First-principles data

Y2SiO5 (P21/c), Fe on Y's site, site 4e at 0.03 0.13 0.23 | DFT-HSE06 | (−2/−1) double acceptor level above the valence band 5.86 eV | (−2/−1) double acceptor level below the conduction band 0.66 eV
monoclinic Zn₂Si₂As₃P (C2), As vacancy, direct coordinates 0.25 0.76 0.26, Wyckoff symbol 4c | DD-RSH-CAM | (0/+1) donor level above the valence band 0.64 eV | (0/+1) donor level below the conduction band 1.16 eV | (−1/0) acceptor level above the valence band 0.72 eV | (−1/0) acceptor level below the conduction band 1.07 eV
Ba3Sn2 (P43212), N on Sn's site | DFT-HSE06 | (−1/+1) transition level above the valence band 0.53 eV | (−1/+1) transition level below the conduction band 0.22 eV
rhombohedral SrAl₂Sb₂O₇ (R32), Te at the Sb position | r2SCAN with HSE06 band edges | (−3/−2) triple acceptor level above the valence band 4.19 eV | (−3/−2) triple acceptor level below the conduction band 0.18 eV
wurtzite ZnS (P63mc), Fe on Zn's site | r2SCAN with HSE06 band edges | (0/+1) donor level above the valence band 1.08 eV | (0/+1) donor level below the conduction band 2.36 eV | (−1/0) acceptor level above the valence band 2.90 eV | (−1/0) acceptor level below the conduction band 0.54 eV; vs lab value: ZnS (phase not stated): defect level above the valence band = 1.75 eV (for Fe, single donor (0/+))
orthorhombic BaTi₂O₅ (barium titanium oxide) (Pnma), Pm at the Ba position | r2SCAN with HSE06 band edges (remark: further charges may be stable; 4f levels left out) | (0/+1) donor level above the valence band 3.98 eV | (0/+1) donor level below the conduction band 0.55 eV
rhombohedral DyOF, S at the F position | DFT-HSE06 (remark: further charges may be stable; 4f levels left out) | (+1/+3) transition level above the valence band 1.94 eV | (+1/+3) transition level below the conduction band 4.73 eV | (−1/+1) transition level above the valence band 2.44 eV | (−1/+1) transition level below the conduction band 4.22 eV
tetragonal BaAg₂O₂ (barium silver oxide) (I4₁/amd), C at the O position | r2SCAN with HSE06 band edges | (−1/0) acceptor level above the valence band 2.27 eV | (−1/0) acceptor level below the conduction band 0.79 eV | (−2/−1) double acceptor level above the valence band 2.70 eV | (−2/−1) double acceptor level below the conduction band 0.36 eV
kiddcreekite Cu₆SnWS₈, Sm at the Cu position | DD-RSH-CAM (remark: further charges may be stable; 4f levels left out) | (+1/+2) double donor level above the valence band 0.87 eV | (+1/+2) double donor level below the conduction band 1.31 eV | (0/+1) donor level above the valence band 1.51 eV | (0/+1) donor level below the conduction band 0.67 eV
tetragonal Ag₂InGaTe₄ (silver indium gallium telluride) (I4̄), F at the Te position | r2SCAN+rVV10 with HSE06 band edges | (−1/+1) transition level above the valence band 0.56 eV | (−1/+1) transition level below the conduction band 0.57 eV
orthorhombic BaMgTe₂ (barium magnesium telluride) (Pnma), F at the Te position, direct coordinates 0.13 0.25 0.75, Wyckoff symbol 4c | r2SCAN+rVV10 with HSE06 band edges (remark: further charges may be stable) | (−1/+1) transition level above the valence band 1.90 eV | (−1/+1) transition level below the conduction band 0.05 eV
orthorhombic Ca₃InP₃ (calcium indium phosphide) (Pnma), O at the P position, direct coordinates 0.1 0.25 0.89, Wyckoff symbol 4c | DFT-HSE06 | (−1/+1) transition level above the valence band 0.70 eV | (−1/+1) transition level below the conduction band 0.98 eV
tetragonal Cd₂GeSiAs₄ (I4̄), Ge-on-Cd antisite, on the 2a site, fractional coordinates 0, 0, 0 | r2SCAN+rVV10 with HSE06 band edges | (+1/+2) double donor level above the valence band 0.48 eV | (+1/+2) double donor level below the conduction band 0.53 eV | (0/+1) donor level above the valence band 0.71 eV | (0/+1) donor level below the conduction band 0.30 eV
wurtzite AlN (P6₃mc), Si-vacancy pair (Si_Al–V_N) | DFT-r2SCAN (remark: Si_Al–v_N(-4) may not be converged) | (−4/−3) transition level above the valence band 5.01 eV
wurtzite GaN, Sc-Zn pair (Sc_Ga–Zn_Ga) | DFT-HSE06 | (−1/0) acceptor level above the valence band 0.34 eV | (−1/0) acceptor level below the conduction band 2.86 eV
tetragonal Ca₂GeSiN₄ (I4̄), Ho at the Ca position, on the 2a site, fractional coordinates 0, 0, 0 | r2SCAN with HSE06 band edges (remark: further charges may be stable; 4f levels left out) | (−1/+1) transition level above the valence band 3.74 eV | (−1/+1) transition level below the conduction band 1.27 eV | (−3/−1) transition level above the valence band 4.28 eV | (−3/−1) transition level below the conduction band 0.72 eV